DFT results

1. Ta4C2SbAs (P-6m2): SevenNet-0 (machine-learned potential) shear modulus (Hill average) 48.63 GPa, Young's modulus (Hill average) 133.9 GPa, elastic constant C11 262.7 GPa, elastic constant C12 163.6 GPa, elastic constant C13 138.9 GPa, elastic constant C33 235.0 GPa
2. AlCu2Ag2 (P3m1): EAM (force field) shear modulus (Hill average) 31.51 GPa, Young's modulus (Hill average) 86.33 GPa, elastic constant C11 163.1 GPa, elastic constant C12 101.6 GPa, elastic constant C13 76.49 GPa, elastic constant C33 161.1 GPa
3. Si3CN4 (Pm): PET-MAD-S 1.6 (machine-learned potential) shear modulus (Hill average) 105.1 GPa, Young's modulus (Hill average) 252.1 GPa, highest zone-centre vibration of the computed cell 1102 cm⁻¹, energy of mixing from CN and SiN in the Pnnm structure 157.0 meV/atom, Poisson's ratio (Hill average) 0.200, longitudinal speed of sound in a polycrystal 9.683 km/s
4. ordered Zn0.5Hg0.5GeP1.5As0.5 (P1): SevenNet-l3i5+D3(BJ) (machine-learned potential) shear modulus (Hill average) 24.27 GPa, Young's modulus (Hill average) 65.58 GPa, highest zone-centre vibration of the computed cell 346.5 cm⁻¹, energy of mixing from Hg2Ge2P3As and Zn2Ge2P3As in the C2 structure 6.461 meV/atom, Poisson's ratio (Hill average) 0.351, longitudinal speed of sound in a polycrystal 4.379 km/s
5. NbSe2IBr (P-1): rVV10 shear modulus (Hill average) 13.29 GPa, Young's modulus (Hill average) 34.17 GPa, Poisson's ratio (Hill average) 0.286
6. Cu2ScMg (Fm-3m): PET-OMat-S (machine-learned potential) shear modulus (Hill average) 33.12 GPa, Young's modulus (Hill average) 87.15 GPa, elastic constant C11 104.3 GPa, elastic constant C12 66.03 GPa, elastic constant C44 47.82 GPa, Poisson's ratio (Hill average) 0.316
7. Ag3Au8 (C2/m): PET-OMat-S (machine-learned potential) shear modulus (Hill average) 19.18 GPa, Young's modulus (Hill average) 54.68 GPa, Poisson's ratio (Hill average) 0.426, longitudinal speed of sound in a polycrystal 3.041 km/s, transverse speed of sound in a polycrystal 1.094 km/s, elastic Debye temperature 141.5 K
8. Sn2Bi3InSe8 (C2/m): PBEsol shear modulus (Hill average) 19.18 GPa, Young's modulus (Hill average) 48.95 GPa, Poisson's ratio (Hill average) 0.276